Simulation summary

When the (13-2) surface of AgGeSbSe3 in Cc is calculated with r2SCAN (remark: perhaps lowered by a distortion), the surface energy is 0.27 J/m².
When BaGd$_{2}$O$_{4}$ in Pnma is calculated with derived from displacements and Berry phases for the dielectric response (r²SCAN), the mean wavenumber of the polar vibrational modes is 191 cm^-1.
We ran r2SCAN on ScTiTaMoC$_{4}$ in P$\bar{6}$m2 and found that its incompressibility is 274 GPa.
We ran HSE06 on CaPbSe$_{2}$ in I4$_{1}$/amd and found that its assured hole complexity factor calculated with the HSE06 hybrid functional is 14.1, its assured hole density-of-states effective mass (HSE06) is 1.29 m_0, its electron Fermi-surface complexity factor calculated with the HSE06 hybrid functional is 12.0, its smallest principal electron effective mass (HSE06) is 0.15 m_0, its largest principal electron effective mass (HSE06) is 16.51 m_0 and its min[E$_{CB2}$(k) − E$_{CB1}$(k)] for k near the CBM (HSE06) is 0.00 eV.
We ran r2SCAN on gamma-Be$_{2}$(BO$_{3}$)F and found that its shear modulus μ is 56 GPa and its tensile modulus is 147 GPa.
When Na$_{2}$ZnGa$_{3}$F$_{12}$ in P$\bar{1}$ is calculated with r2SCAN, the D$_{calc}$ is 3.96 g/cm3, the energy above the lowest-energy combination of other phases is 123 meV atom⁻¹, the cohesive energy per atom is 3.99 eV per atom and the electronic density of states at the Fermi level N(E$_{F}$) is 0.07 per eV per atom.
We ran Monte Carlo on r²SCAN's valleys on LiBeP in P6$_{3}$mc (bands: r2scan, direction: fastest, kelvin: 300, field: 100, length: 50) and found that its peak electron drift velocity is 1.42 10⁷ cm/s, its electric field to reach 90% of the maximum electron drift velocity is 190 kV/cm, its drop in electron drift velocity from its peak to its value at twice the peak field is 11 %, its electron drift velocity at 100 kV/cm is 1.05 10⁷ cm/s, its average energy per electron in an electric field of 100 kV/cm is 0.082 eV and its transient electron drift velocity averaged over the initial 50 nm at 100 kV/cm is 1.00 10⁷ cm/s.
We ran r2SCAN on PbNb2O6 in C2/c and found that its enthalpy of formation is -2.62 eV per atom.
We ran r²SCAN+rVV10 on CaMg2Bi6 in R-3m (no spin) and found that its incompressibility is 43 GPa.
When ZrAt$_{2}$ in P6$_{3}$/mmc is calculated with HSE06+D3, the enthalpy of formation is -0.75 eV per atom.
We ran vdW-DF3-opt2 on SnMo2O8 in C2 and found that its D$_{calc}$ is 5.12 g/cm3 and its energy above the lowest-energy combination of other phases is 90 meV atom⁻¹.
We ran PBEsol on intermetallic BaMgBe₄ in P6/mmm and found that its enthalpy of formation is 0.33 eV per atom.
When Sr$_{2}$Mg$_{2}$Ta$_{3}$Fe$_{2}$Ni$_{2}$Sb$_{5}$S$_{2}$ in I$\bar{4}$m2 is calculated with r2SCAN, the total magnetic moment per atom is 0.00 μ_B/atom.
When LiTaO$_{2}$ in R3m is calculated with HSE06, the computed band gap E$_{g}$ is 2.71 eV.
We ran r²SCAN+rVV10 on NaLiCa$_{4}$Sb$_{2}$O$_{2}$ (010) in Pmm2 and found that its surface energy is 0.94 J/m².
We ran r²SCAN+rVV10 on MgTe in Fm-3m and found that its shear modulus μ is 35 GPa and its tensile modulus is 86 GPa.
When Zr5Te4 in I4/m is calculated with G₀W₀@r²SCAN, the G0W0 electron lifetime at 2 eV is 5.6 fs, the λ$_{IMFP}$ of electrons at an energy of 2 eV (G0W0) is 1.6 nm, the λ$_{IMFP}$ of electrons at an energy of 5 eV (G0W0) is 0.5 nm, the inelastic lifetime τ of 2 eV holes in the G0W0 approximation is 3.9 fs and the G0W0 hole inelastic mean free path at 2 eV is 1.0 nm.
We ran r²SCAN+rVV10 on Cs2ZnSnTe4 in C2/c and found that its average volume per atom is 40.8 Å³ per atom.
We ran r2SCAN on Sr$_{4}$Ta$_{3}$O$_{10}$ in I4/mmm and found that its enthalpy of formation is -3.10 eV per atom.
When Ag$_{3}$PSe$_{4}$ in C2 (temperature: 600, bands: hse06, doping: 21) is calculated with Boltzmann transport with scattering in proportion to the density of states (r²SCAN's bands fitted to HSE06's, with spin-orbit coupling), the p-type Seebeck coefficient S (p = 10²¹ cm⁻³, T = 600 K, τ⁻¹ ∝ DOS) is 104 uV/K.
When La$_{2}$Si$_{7}$C$_{5}$N$_{4}$F$_{2}$ in Cmc2$_{1}$ is calculated with r2SCAN, the total magnetic moment per atom is 0.00 μ_B/atom.
In the lab, LiTaO3 (R3c) shows an electronic permittivity of 4.75 (single crystal, at 500 nm, along c, square of index near 500 nm, not long-wavelength limit). We ran HSE06, on the structure from r²SCAN on ilmenite-type LiTaO3 in R-3 and found that its ion-clamped dielectric constant from the HSE06 hybrid functional is 3.70.
When AcNbO$_{4}$ in P2$_{1}$/c is calculated with HSE06, the computed band gap E$_{g}$ is 5.81 eV.
We ran HSE06+D3 on GaSnS$_{3}$ in P$\bar{3}$m1 and found that its computed band gap E$_{g}$ is 1.46 eV.